DFT results

TlP [F-43m], (100) surface | r²SCAN | work function φ: 4.19 eV
tetragonal NdScSi [I4/mmm, tetragonal], (0 0 1)-oriented surface | r²SCAN+rVV10 | work function φ: 2.61 eV
Heusler Cu2TiIn [Fm-3m, cubic], (2 1 0)-oriented surface | r²SCAN | work function φ: 4.24 eV
orthorhombic YCrB4 [Pbam, orthorhombic], (2 1 1)-oriented surface | r²SCAN | work function φ: 4.07 eV
monoclinic Fe8Al2Si [C2/m, monoclinic], (4 0 -3)-oriented surface | r²SCAN | work function φ: 4.61 eV
monoclinic Y6CN2 [C2/m, monoclinic], (1 0 0)-oriented surface | r²SCAN | work function φ: 2.47 eV
rhombohedral Ba5Al9 [R-3m, rhombohedral], (0001)-oriented surface | r²SCAN | work function φ: 2.18 eV
monoclinic Pr2Dy3Si4 [P21/c, monoclinic], (3 0 -2)-oriented surface | r²SCAN | work function φ: 3.30 eV
orthorhombic Co5Al6 [Immm, orthorhombic], (0 1 1)-oriented surface | r²SCAN | work function φ: 3.95 eV
TbB2C2 [P4/mbm], (112) surface | r²SCAN | work function φ: 2.58 eV
TaMo [Cmmm], (110) surface | r²SCAN | work function φ: 4.25 eV
tetragonal V8N [P42/mnm, tetragonal], (1 0 0)-oriented surface | r²SCAN | work function φ: 4.75 eV
HfZrO [P21/c], (001) surface | r²SCAN | work function φ: 3.21 eV
orthorhombic W2AlB2 [Cmmm, orthorhombic], (0 1 0)-oriented surface | r²SCAN | work function φ: 4.13 eV
monoclinic PdIn6Sn2 [C2, monoclinic], (1 0 0)-oriented surface | r²SCAN+rVV10 | work function φ: 4.18 eV
triclinic Pd4Cu5Sb [P-1, triclinic], (1 2 2)-oriented surface | r²SCAN | work function φ: 4.79 eV
orthorhombic Hf2Sb3Te [Pnnm, orthorhombic], (1 1 0)-oriented surface | r²SCAN+rVV10 | work function φ: 4.48 eV
orthorhombic Mn5Co6Si [Immm, orthorhombic], (1 2 3)-oriented surface | r²SCAN | work function φ: 4.47 eV
CdSn2Sb2 [R-3m], (01-15) surface | r²SCAN+rVV10 | work function φ: 4.31 eV
FeCo3Al2 [P-3m1], (01-12) surface | r²SCAN+rVV10 | work function φ: 4.87 eV
orthorhombic TbNiGa [Pnma, orthorhombic], (2 1 0)-oriented surface, spin-paired calculation | r²SCAN | work function φ: 3.47 eV
ScZr4N4 [C2/m], (31-2) surface | r²SCAN | work function φ: 2.73 eV
orthorhombic Pd2Se [Pnma, orthorhombic], (3 0 1)-oriented surface | r²SCAN | work function φ: 5.09 eV
Hf4GaSi [P4/mcc], (100) surface | r²SCAN | work function φ: 4.13 eV